{"compound": "non-crystalline SiO2 with 4.1 surface OH groups per square nanometer", "system": "pentakis(dimethylamido)tantalum adsorbed on a full inhibitor layer of bis(dimethylamino)dimethylsilane (bound by SiMe2(NMe2)2 + H* → SiC4H12N* + C2H7N; 2.1 per nm²), 1.45 nm² surface unit cell", "method": "rev-vdW-DF2//r2SCAN+rVV10", "remark": "not checked against measurements; one patch of a glass that a learned potential made; the slab has a lower form", "molecular adsorption energy (negative if bound) [eV]": -0.76}
{"compound": "a-Si3N4 with 4.3 NH2/nm² and 4.3 NH/nm²", "system": "Mo(CO)6 adsorbed on a full inhibitor layer of 1,2,4-triazole (bound by triazole + NH2* → C2H2N3* + NH3; 3.4 per nm²), 1.16 nm² surface unit cell", "method": "optB88-vdW//r2SCAN+rVV10", "remark": "not checked against measurements; one patch of a glass that a learned potential made; the slab has a lower form", "molecular adsorption energy (negative if bound) [eV]": -0.80}
{"compound": "pristine Ru(0001)", "system": "(1-ethyl-1,4-cyclohexadiene)(ethylbenzene)ruthenium adsorbed on a full inhibitor layer of butanal (bound by butanal → C4H7O* + ½ H2; 3.8 per nm²), 1.57 nm² surface unit cell", "method": "rev-vdW-DF2//r2SCAN+rVV10", "remark": "not checked against measurements", "molecular adsorption energy (negative if bound) [eV]": -0.78}
{"compound": "amorphous Al2O3 with 7.2 OH per nm²", "system": "tetrakis(dimethylamido)hafnium adsorbed on a full inhibitor layer of acetylacetone (enol) (bound by Hacac + OH* → C5H7O2* + H2O; 3.6 per nm²), less one molecule per cell,, 1.11 nm² cell", "method": "ωB97M-V//r2SCAN+rVV10", "remark": "not checked against measurements; one patch of a glass that a learned potential made; the slab has a lower form", "molecular adsorption energy (negative if bound) [eV]": -0.97}
{"compound": "non-crystalline HfO2 with 6.7 surface OH groups per square nanometer", "system": "H2 adsorbed on a full inhibitor layer of 3-hexyne (bound by hexyne + H* → C6H11*; 2.5 per nm²), 1.19 nm² surface unit cell", "method": "r2SCAN+rVV10", "remark": "this method missed its lab check on layers' densities and losses; one patch of a glass that a learned potential made", "molecular adsorption energy (negative if bound) [eV]": -0.12}
{"compound": "pristine W(110)", "system": "(cyclopentadienyl)tris(dimethylamido)hafnium adsorbed on a full inhibitor layer of 3-hexyne (bound by hexyne → C6H9* + ½ H2; 3.4 per nm²), less one molecule per cell,, 1.48 nm² surface unit cell", "method": "rev-vdW-DF2//r2SCAN+rVV10", "remark": "not checked against measurements", "molecular adsorption energy (negative if bound) [eV]": -1.03}